Calculated properties

B3LYP-D4/C-PCM predicts that the intermediate in the aqueous cleavage of the Si-C bond of Si(OH)3-C6H5 (a cluster model of a low-k film, as made or after a plasma) by F⁻ (3 further explicit waters, etchant at 1 mol/L, associative path; at this point: adduct) has a Si-C bond distance (bond to the leaving group) of 1.885 Å, a Si–F distance to the incoming group of 1.787 Å and an angle θ between the newly formed bond and the bond to the leaving group (LG) of 90 °.